compound; system; functional; remark; passivation reaction energy (negative if exothermic) exchanging atoms with orthorhombic S8 and grey As (Fermi level at mid-gap of In0.5Ga0.5As) [eV]
an As dangling bond (backed by one As, one Ga and one In) with S in place of the As near the interface of Al2O3 on As-terminated In0.5Ga0.5As(001); 1.3 Å into the In0.5Ga0.5As from interface 2, the lower As-terminated (001) face of In0.5Ga0.5As against Al2O3; r2SCAN; "one site in one model; not checked against measurements"; -0.68